DFT results

PET-OMAD-S (machine-learned potential) run on tetragonal As2 Ge1 Pb1 (I-42d) finished: heat of formation = 0.12 eV atom⁻¹
LDA run on Cd3ZnSTe3 (R3m) (remark: doubtful: it includes the strain energy of another functional's geometry) finished: heat of formation = -0.38 eV atom⁻¹